DFT results

O-deficient site (V_O) with 2 H added, close to the monoclinic HfO2(001)/a-SiO2 interface (0.2 Å into the monoclinic HfO2 from interface 1) was studied in r2SCAN (remark: one site in one model; a nearby site is lower; a lower state of another sort isn't counted; includes a wider rearrangement of the stack; the same calculation in HSE06 missed its lab check), where its height of the +2/0 charge-state transition level above the valence band maximum of monoclinic HfO2 equals 2.71 eV.